DFT results

TaW2GeSi5 (Cm) by MACE-MPA-0 (machine-learned potential) => bulk modulus B0 244 GPa
Zn3CdS3Se (Cm) by GGA-PBE => bulk modulus B0 61 GPa
BiSb3Se3Te3 (R3m) by PET-MAD-S 1.6+D3(BJ) (machine-learned potential) => bulk modulus B0 32 GPa
lanthanum rhenium oxide (La2ReO5) (P4/n) by r²SCAN+D3(BJ) => bulk modulus B0 135 GPa
Al3AsSb2 (Imm2) by r2SCAN meta-GGA => bulk modulus B0 62 GPa
silver indium iridium oxide (AgInIr4O8) (F-43m) by SevenNet-0 (machine-learned potential) => bulk modulus B0 111 GPa
Pd-Zn-Al compound PdZnAl6 (Pmmm) by PET-MAD-S 1.6 (machine-learned potential) => bulk modulus B0 94 GPa
Al2NP (R3m) by r2SCAN meta-GGA => bulk modulus B0 122 GPa
indium gallium aluminum sulfide (In2GaAlS6) (R3) by SevenNet-l3i5 (machine-learned potential) => bulk modulus B0 81 GPa
Ta-W-Pt compound Ta3W2Pt5 (P4/mmm) by MACE-MPA-0 (machine-learned potential) => bulk modulus B0 292 GPa
tungsten titanium oxide (WTiO4) (Imm2) by GGA-PBEsol => bulk modulus B0 88 GPa
HfTi5CN5 (P3m1) by GFN1-xTB (tight binding) => bulk modulus B0 225 GPa